ωB97X-D3(BJ) gives gaseous MnCp2⁻ (singlet, anion of: bis(cyclopentadienyl)manganese) a q_Hirshfeld(Mn) of -0.01 e and a Hirshfeld fragment charge of each Cp of -0.49 e.
rev-vdW-DF2 gives one Hf atom replacing one Al atom 4.7 Å under the Al-terminated (001) face of theta-phase CuAl2 (remark: this method missed its lab check on pure metals) a Hf_Al defect formation energy with chemical potentials from solid Hf and solid Al of -0.32 eV.
RPBE ΔSCF on r²SCAN+rVV10 geometries predicts that a C atom (bonded to 2 F and C, and to Ir of the surface; one of 2 alike) of intact adsorbed hexafluorobutadiene on pristine Ir(111) (coverage = 0.98/nm2) (remark: its lab check passed, but had no case like this) has a C 1s core-level binding energy (CLBE, Fermi-level reference, aligned to one measured peak) of 287.17 eV.
harmonic transition-state theory on optB88-vdW//rev-vdW-DF2 gives the reaction RuCl2(CO)3* + Al* → RuCl(CO)3* + AlCl* on Ru(0001) (remark: the same calculation in rev-vdW-DF2 missed its lab check on barriers) a log10 of the forward rate constant in s⁻¹ at 200 °C, per site at unit coverages of 10.0, a log10 of the forward rate constant in s⁻¹ at 300 °C, per site at unit coverages of 10.5, a log10 of the forward rate constant in s⁻¹ at 400 °C, per site at unit coverages of 10.8 and a base-10 logarithm of the per-site reverse rate constant in s⁻¹ at 300 °C and unit coverages of 2.5.
HSE06 gives P on Si's site with added H near the interface of HfO2/SiO2 on Si0.75Ge0.25(001) strained to Si (3.1 Å into the Si0.75Ge0.25 from interface 1, its upper (001) face against SiO2) (remark: one site in one model; the passivant doesn't stay bonded at the defect; not checked against measurements) an energy gain upon attaching an isolated hydrogen atom with the electron chemical potential at the VBM of Si0.75Ge0.25 of 1.19 eV, a binding energy with respect to free atomic hydrogen for a mid-gap Fermi level in Si0.75Ge0.25 (positive means favourable) of 1.64 eV and a H binding energy E_b (free-atom reference, positive if bound, E_F at the Si0.75Ge0.25 CBM) of 2.10 eV.
transition-state theory on rev-vdW-DF2//r²SCAN+rVV10 gives the reaction O-H* + Si2H6 → O-SiH3* + SiH4 on methylated amorphous SiO2 with 2.8 × 10¹⁴ Si-CH3/cm² and 1.4 × 10¹⁴ OH/cm² (SiOCH model) (cell footprint 1.45 nm², gas pressure set to 10 Pa) (remark: this method missed its lab check on sticking probabilities; one patch of a glass that a learned potential made; the slab may have a lower form; with estimated vibrations) a lg(r_net / s⁻¹) per site, competing pathways excluded, T = 150 °C of -15.8, a lg(r_net / s⁻¹) per site, competing pathways excluded, T = 250 °C of -12.7, a lg(r_net / s⁻¹) per site, competing pathways excluded, T = 350 °C of -10.5 and a lg(r_net / s⁻¹) per site, competing pathways excluded, T = 450 °C of -8.9.
r²SCAN-D4//ωB97X-D3(BJ) predicts that the gas-phase DI channel e⁻ + Ge(GeH3)Cl3 → 2e⁻ + Ge(GeH3)Cl2⁺ + Cl (remark: not checked against measurements) has a minimum energy thermochemically required for the reaction at 0 K of 11.36 eV.
PBEsol on HSE06 geometries gives the model's 4 O atoms bonded to one Al and one Si in the amorphous SiO2 on the channel's upper face in a stack of Al2O3/SiO2 gate stack on Si(001) (remark: atoms' shifts narrowly missed their lab check; one small model of the interface) an average initial-state O 1s core-level shift relative to the mean binding energy inside the amorphous SiO2 on the top surface of the channel of -0.78 eV, a minimum O 1s core-electron binding energy (CEBE) shift in the initial-state picture, relative to the mean CEBE inside the amorphous SiO2 atop the channel of -1.08 eV and a highest O 1s binding-energy shift in the initial-state approximation, referenced to the average inside the amorphous SiO2 on top of the channel of -0.49 eV.